Calculated properties

Crystal  Case  Method  ΔEf [eV]
pyrochlore mercury pyroantimonate  neutral O vacancy (4-fold site), 44-atom supercell, referenced to the pure elements  r2SCAN+D3(BJ)-ATM  2.11